First-principles data

TaAlSeS3 (C2/m, monoclinic) / HSE06+D3(BJ) (remark: doubtful: it includes the strain energy of another functional's geometry) / formation energy: -1.04 eV per atom
Pt4RhCuTi6 (I4/mmm, tetragonal) / r²SCAN / formation energy: -0.78 eV per atom
Fe4Sb4Se3S (P1, triclinic) / MS-PBEl (remark: doubtful: it includes the strain energy of another functional's geometry) / formation energy: -0.25 eV per atom
BiLa2SbO8 (C2, monoclinic) / rSCAN (remark: doubtful: it includes the strain energy of another functional's geometry) / formation energy: -2.41 eV per atom
AuCuRb2I2Br4 (Fmmm, orthorhombic) / LDA (remark: doubtful: it includes the strain energy of another functional's geometry) / formation energy: -1.04 eV per atom
PdPt4Fe5 (P4/mmm, tetragonal) / PBEsol / formation energy: -0.16 eV per atom
AlCuNb (I4mm, tetragonal) / r²SCAN / formation energy: -0.26 eV per atom
HfSc5N4 (C2/m, monoclinic) / PBEsol / formation energy: -1.71 eV per atom
Nb2AlLaO8 (P2, monoclinic) / r²SCAN / formation energy: -3.17 eV per atom
Nb2HfC3 (P-3m1, trigonal) / MS-PBEl (remark: doubtful: it includes the strain energy of another functional's geometry) / formation energy: -0.73 eV per atom
AlCo2Ta2Sb (I-42d, tetragonal) / SevenNet-l3i5 (machine-learned potential) / formation energy: -0.28 eV per atom
Ag2BrCl3 (Pm), sheet, 1 layer / PET-OMat-S (machine-learned potential) (remark: doubtful: it includes the strain energy of another functional's geometry) / formation energy: -0.49 eV per atom
SnAu2SrS4 (I222, orthorhombic) / r2SCAN-L (remark: doubtful: it includes the strain energy of another functional's geometry) / formation energy: -0.81 eV per atom
ZnAu5Pd2 (Pbam, orthorhombic) / GAM (remark: doubtful: it includes the strain energy of another functional's geometry) / formation energy: -0.15 eV per atom
Hf2TiSe4Te2 (Cm) / optB88-vdW (remark: doubtful: it includes the strain energy of another functional's geometry) / formation energy: -1.15 eV per atom
Sn2Pt (P2_1/c, monoclinic) / r2SCAN+SOC (remark: doubtful: it includes the strain energy of another functional's geometry) / formation energy: -0.40 eV per atom